DFT results

- gaseous CO(OH)2, name: carbonic acid: binary-encounter-Bethe (BEB) theory on Hartree-Fock orbitals with an ωB97M-V threshold (remark: not checked against measurements) electron-impact ionisation rate coefficient for Maxwellian electrons at kT = 2 eV 3.9e-17 m³/s, electron-impact ionisation rate coefficient for Maxwellian electrons at kT = 3 eV 4.5e-16 m³/s, electron-impact ionisation rate coefficient for Maxwellian electrons at kT = 5 eV 4e-15 m³/s, electron-impact ionisation rate coefficient for Maxwellian electrons at kT = 10 eV 2.8e-14 m³/s
- gaseous Y(SMe)3, name: tris(methanethiolato)yttrium: binary-encounter-Bethe (BEB) theory on Hartree-Fock orbitals with an ωB97M-V threshold (remark: not checked against measurements; Hartree-Fock's electronic state may differ from DFT's) electron-impact ionisation rate coefficient for Maxwellian electrons at kT = 2 eV 1.1e-15 m³/s, electron-impact ionisation rate coefficient for Maxwellian electrons at kT = 3 eV 7.8e-15 m³/s, electron-impact ionisation rate coefficient for Maxwellian electrons at kT = 5 eV 4.3e-14 m³/s, electron-impact ionisation rate coefficient for Maxwellian electrons at kT = 10 eV 2e-13 m³/s